Calculated properties

According to B3LYP-D4/C-PCM with no outer waters, the aqueous species Fe(C2H4NO2)2(H2O)2⁺ (octahedral, sextet, ligand bound by 2 amine N and 2 carboxyl O; ligand, in any protonation state: glycinate) has a maximum harmonic vibrational wavenumber of 3808 1/cm.

According to B3LYP-D4/C-PCM with no outer waters, the neutral complex [Co(NO3)2(H2O)3] in water (distorted pentagonal bipyramidal, quartet, ligand bound by 4 O; ligand, in any protonation state: nitrate) has a maximum harmonic vibrational wavenumber of 3827 1/cm.

At the B3LYP-D4/C-PCM with no outer waters level, the aqueous species Al(C5H7O2)2(H2O)2⁺ (octahedral, singlet, ligand bound by 4 carbonyl O; ligand, in any protonation state: acetylacetonate) shows a maximum harmonic vibrational wavenumber of 3811 1/cm.

At the B3LYP-D4/C-PCM with no outer waters level, the monoanion [Co(C6H4O2)(OH)(H2O)]⁻ in water solution (distorted tetrahedral, quartet, ligand bound by 2 phenolic O; ligand, in any protonation state: catecholate) shows a maximum harmonic vibrational wavenumber of 3820 1/cm.

At the B3LYP-D4/C-PCM with no outer waters level, the monoanion [VO2Cl2]⁻ in water solution (singlet tetrahedral complex) shows a maximum harmonic vibrational wavenumber of 1012 1/cm.

According to B3LYP-D4/C-PCM with no outer waters, aqueous [Ru(C2H3O2)(H2O)5]²⁺ (octahedral, doublet, ligand bound by 1 carboxyl O; ligand, in any protonation state: acetate) has a maximum harmonic vibrational wavenumber of 3786 1/cm.

At the B3LYP-D4/C-PCM with no outer waters level, the aqueous species Zn(C7H6N2)(OH)(H2O)2⁺ (tetrahedral, singlet, ligand bound by 1 ring N, protonated at ring N; ligand, in any protonation state: benzimidazole) shows a maximum harmonic vibrational wavenumber of 3815 1/cm.

At the B3LYP-D4/C-PCM with no outer waters level, aqueous [CeF3(OH)]⁻ (tetrahedral, doublet) shows a maximum harmonic vibrational wavenumber of 3813 1/cm.

At the B3LYP-D4/C-PCM with no outer waters level, [Ni(OH)(H2O)5]²⁺ in aqueous solution (S = 3/2 state in an octahedral environment) (remark: a ligand is largely a radical, so the oxidation state is only formal) shows a maximum harmonic vibrational wavenumber of 3815 1/cm.

According to B3LYP-D4/C-PCM with no outer waters, NO3⁻ in aqueous solution (singlet; ligand, in any protonation state: nitrate) has a maximum harmonic vibrational wavenumber of 1366 1/cm.

According to B3LYP-D4/C-PCM with no outer waters, aqueous [Cr(HO2)2(H2O)4]⁺ (octahedral, quartet, ligand bound by 2 O, protonated at O ×2; ligand, in any protonation state: peroxide) has a maximum harmonic vibrational wavenumber of 3800 1/cm.

At the B3LYP-D4/C-PCM with no outer waters level, aqueous N2H6²⁺ (singlet, protonated at amine N ×2; ligand, in any protonation state: hydrazine) shows a maximum harmonic vibrational wavenumber of 3409 1/cm.